| Crystal | Space group | System | Method | Result |
|---|---|---|---|---|
| AgCu9 | P4/m | - | HSEsol | density of states within about 0.4 eV of the Fermi level 0.222 states/eV per atom |
| Th$_{5}$Pb$_{4}$ | P6$_{3}$/mcm, hexagonal | As-for-Pb substitution (9-fold site), 1 in 16 | DFT-HSE06 | density of states within about 0.4 eV of the Fermi level 0.565 states/eV per atom |
| Hf$_{6}$NO | R$\bar{3}$, rhombohedral | C-for-N substitution, 1 in 4 | DFT-PBEsol | density of states within about 0.4 eV of the Fermi level 0.586 states/eV per atom |
| Ti$_{2}$Ta$_{5}$ | I4/mmm, tetragonal | neutral C interstitial defect, 35-atom cell | DFT-PBEsol | density of states within about 0.4 eV of the Fermi level 1.360 states/eV per atom |
| Pt$_{6}$TeSe$_{5}$ | R32, rhombohedral | - | DFT-HSE06 | density of states within about 0.4 eV of the Fermi level 0.435 states/eV per atom |
| Ta$_{2}$Co | I4/mcm, tetragonal | Au-for-Co substitution, 1 in 8 | DFT-HSE06 | density of states within about 0.4 eV of the Fermi level 0.631 states/eV per atom |
| Y$_{3}$Fe$_{8}$Ni | R$\bar{3}$m, rhombohedral | neutral Fe vacancy (7-fold site), 36-atom cell | DFT-PBEsol | density of states within about 0.4 eV of the Fermi level 1.073 states/eV per atom; spin polarisation near the Fermi level -27.25 %; net spin moment of the cell 45.03 μB; largest spin moment on one atom 2.254 μB |
| Ca$_{3}$Mg$_{4}$ | P6$_{3}$/m, hexagonal | neutral interstitial Ca, 28-atom cell | HSEsol | density of states within about 0.4 eV of the Fermi level 0.611 states/eV per atom |